Q: What does r2SCAN meta-GGA give for ZnNb3S6 [P6_322]?
A: The formation energy from the elements is -1.22 eV atom⁻¹.

Task: estimate the r²SCAN+rVV10 result for Be2Si2As3P [C2].
Answer: formation energy from the elements -0.33 eV atom⁻¹

Q: What does r2SCAN meta-GGA give for MnAl2Si [P2_1/c] (non-spin-polarized)?
A: The formation energy from the elements is -0.16 eV atom⁻¹.

Task: estimate the r2SCAN meta-GGA result for Cd6PtO8 [Fm-3m].
Answer: formation energy from the elements -1.16 eV atom⁻¹

Task: estimate the r2SCAN meta-GGA result for CuAlTeSe [Cc].
Answer: formation energy from the elements -0.57 eV atom⁻¹

Task: estimate the r2SCAN meta-GGA result for Ca4Ni2RuC5 [C2].
Answer: formation energy from the elements -0.20 eV atom⁻¹

Q: What does rev-vdW-DF2 give for Ag2In2SeS3 [C2]?
A: The formation energy from the elements is -0.42 eV atom⁻¹.

Task: estimate the HSE06 hybrid DFT result for Na2ZnGeO4 [Pc].
Answer: formation energy from the elements -1.79 eV atom⁻¹